crystal, symmetry, system, method, net magnetic moment [μB per atom]
KRb3Ni2O4, Amm2, "+2.4% biaxial strain in the (001) plane, other dimensions held", WC, 0.40